1. orthorhombic WGaB in Cmcm, neutral Ga-site vacancy (VGa): r2SCAN meta-GGA change in total cell magnetization due to one vacancy 0.00 Bohr magnetons
2. triclinic Cs₁₂Ag₅BiCuV₅Te₂₄ in P1, neutral Ag-site vacancy (v_Ag): r2SCAN+rVV10 change in total cell magnetization due to one vacancy 0.94 Bohr magnetons
3. monoclinic Cu₂Ga₂TeSe₃ in C2, neutral Ga-site vacancy (VGa): r2SCAN meta-GGA change in total cell magnetization due to one vacancy 0.00 Bohr magnetons
4. Zr3Pt2CuInSn2 in Imm2, neutral Cu vacancy: r2SCAN meta-GGA change in total cell magnetization due to one vacancy 0.95 Bohr magnetons
5. hexagonal Ca₃IrIn₅ in P6̄2m, neutral In-site vacancy (VIn): r2SCAN meta-GGA change in total cell magnetization due to one vacancy 0.00 Bohr magnetons
6. monoclinic Te₂O₅ in P2₁, neutral O-site vacancy (VO): r2SCAN meta-GGA change in total cell magnetization due to one vacancy 0.00 Bohr magnetons
7. rhombohedral LiSrYbAlSbSe₂ in R3̄m, neutral Se-site vacancy (VSe): r2SCAN meta-GGA change in total cell magnetization due to one vacancy 0.00 Bohr magnetons
8. orthorhombic Ag₂Se in Cmcm, neutral Ag-site vacancy (VAg): r2SCAN meta-GGA change in total cell magnetization due to one vacancy 0.00 Bohr magnetons
9. VSbO5 in Pnna, neutral O vacancy: r2SCAN meta-GGA change in total cell magnetization due to one vacancy 0.00 Bohr magnetons
10. eulytine-type Bi₄Ge₃O₁₂, neutral O-site vacancy (VO): HSE06 hybrid DFT change in total cell magnetization due to one vacancy 0.00 Bohr magnetons
11. tetragonal Y₄Sc₃S₈ in I4/mmm, neutral Sc-site vacancy (VSc): r2SCAN meta-GGA change in total cell magnetization due to one vacancy 0.00 Bohr magnetons
12. BaPdSe in Cmcm, neutral Se vacancy: r2SCAN meta-GGA change in total cell magnetization due to one vacancy 0.00 Bohr magnetons
13. monoclinic TiGe₂O₆ in C2, neutral O-site vacancy (VO): HSE06 hybrid DFT change in total cell magnetization due to one vacancy 0.00 Bohr magnetons
14. rhombohedral Ti₂₆Ta₃Nb₃N₃₂ in R3m, neutral N-site vacancy (VN): r2SCAN meta-GGA change in total cell magnetization due to one vacancy 0.00 Bohr magnetons
15. BaPdPt2 in R-3m, neutral Pd vacancy: r2SCAN meta-GGA change in total cell magnetization due to one vacancy 0.00 Bohr magnetons
16. Y2FeOs3Si4 in P-4m2, neutral Y vacancy: r2SCAN meta-GGA change in total cell magnetization due to one vacancy 0.74 Bohr magnetons
17. orthorhombic Zr₂Re₇N₁₄ in C222₁, neutral N-site vacancy (VN): DFT (PBEsol) change in total cell magnetization due to one vacancy 0.00 Bohr magnetons
18. Ba4Pt6O19 in I23, neutral O vacancy: r2SCAN meta-GGA change in total cell magnetization due to one vacancy 0.30 Bohr magnetons
19. tetragonal In₄GeS₃ in I4/mmm, neutral S-site vacancy (VS): r2SCAN meta-GGA change in total cell magnetization due to one vacancy 0.00 Bohr magnetons
20. tetragonal Ir₁₉Al₁₄Si₂₈ in I4/mmm, neutral Ir-site vacancy (VIr): r2SCAN meta-GGA change in total cell magnetization due to one vacancy 0.00 Bohr magnetons
21. TaNbC in Pca21, neutral C vacancy: r2SCAN meta-GGA change in total cell magnetization due to one vacancy 0.00 Bohr magnetons
22. CsBa3Ir6O19 in R3, neutral O vacancy: r2SCAN meta-GGA change in total cell magnetization due to one vacancy 0.33 Bohr magnetons
23. orthorhombic LaYN₂ in Pna2₁, neutral N-site vacancy (VN): r2SCAN meta-GGA change in total cell magnetization due to one vacancy 1 Bohr magnetons
24. cubic Mg₇MnO₈ in Fm3̄m, neutral Mn-site vacancy (VMn): r2SCAN+U change in total cell magnetization due to one vacancy 3 Bohr magnetons